Calculated properties

- VSe₂H, 2D sheet, two layers, parallel, Se over V: HISS theoretical smallest direct gap 2.837 eV
- HfPd₃ in Pm3̄m: LDA density of states within about 0.4 eV of the Fermi level 0.528 states/eV per atom